1. aqueous-phase [Pt(NO3)(H2O)3]+, square planar, singlet, ligand bound by 1 O; ligand, in any protonation state: nitrate: B3LYP-D4/C-PCM with no outer waters Pt–O(ligand) distance 2.017 Å, shortest Pt–O(water) distance 2.035 Å, maximum Pt–O distance to coordinated water 2.050 Å